Calculated properties

amorphous HfO2 with 6.7 OH per nm², reaction O-[C3H9Si]* + ZnEt2 → O-ZnEt* + [C3H9Si]Et (ZnEt2 = diethylzinc) at a full inhibitor layer of (dimethylamino)trimethylsilane (bound by SiMe3(NMe2) + H* → SiC3H9* + C2H7N; 2.5 per nm²), less one molecule per cell,, 1.19 nm² cell by r2SCAN+rVV10 (remark: one patch of a glass that a learned potential made) -> Bader charge of the reacting O atom at the transition state -1.46 e, Bader charge of the reacting Si atom at the transition state 2.89 e, Bader charge of the reacting Zn atom at the transition state 1.05 e, Bader charge of the reacting C atom at the transition state -0.46 e